- (10-10) wurtzite SiC surface: r2SCAN+rVV10 ionization energy 5.80 eV; vs observed: SiC (cubic, F-43m): ionisation energy 7 eV (photoemission threshold)
- Ta₅N₆ (tantalum nitride) [P6₃22, No. 182]: r2SCAN energy of formation -1.31 eV/atom
- Ni7Ti9O24 [R3]: r2SCAN computed band gap 0.00 eV
- Sc-W-Os compound Sc₂WOs₃ [P-3m1, No. 164]: r2SCAN net moment 0.00 μB/atom
- NaLaTi₂O₆ (sodium lanthanum titanium oxide) [R32, No. 155], element: O, temperature: 1200, vacancies: 2: PET-MAD corrected by r2SCAN, by classical dynamics log10 of O's tracer diffusion coefficient (or its upper limit) at 1200 K with 2% of its sites empty, in dynamics under a potential corrected by DFT -6.55 cm²/s, log ionic conductivity of O (or its upper limit) at 1200 K with 2% of its sites empty -0.91 log₁₀ of S/cm, activation energy of O's diffusion with 2% of its sites empty, in dynamics under a potential corrected by DFT 0.52 eV
- Cu₅TeS₃ [R3m, No. 160]: r2SCAN energy of formation -0.22 eV/atom
- Li₄Ca₃Si₂N₆ [C2/m, No. 12]: an estimate of Ce³⁺'s light (r2SCAN+U ΔSCF and a learned potential's force constants) estimated Stokes shift of Ce³⁺ 0.21 eV, estimated width of each of Ce³⁺'s two emission bands at 300 K 192 meV
- Ba2PtAu2 [Cmcm]: r2SCAN volume 29.1 Å³/atom
- TaNiAs₂ (tantalum nickel arsenide) [P6₃/mmc, No. 194]: r2SCAN volume 15.7 Å³/atom
- (112) Ag₁₅CuTa₁₅NbO₄₈ surface [P1, No. 1]: r2SCAN surface energy 1.19 J/m2
- Sc₁₆Ge₁₁Te [P-4, No. 81], compare: mixture: PBEsol volume in PBEsol 19.72 Å³ per atom, formation energy in PBEsol -0.903 eV per atom, largest moment on an atom in PBEsol 0.00 μB
- Hf₃TaNi₄InSn₃ [P-4m2, No. 115], neutral Vac_Ni, nickel chemical potential at its upper limit: r2SCAN defect formation energy 2.29 eV